DFT results

DFT-r2SCAN predicts that Sr2HfO4 (P21/c) has a net magnetization of 0.00 Bohr magnetons per atom.
DFT-HSE06 predicts that monoclinic ordered K<sub>0.5</sub>Na<sub>0.5</sub>BO<sub>2</sub> (P2<sub>1</sub>/m) has a net magnetization of 0.00 Bohr magnetons per atom.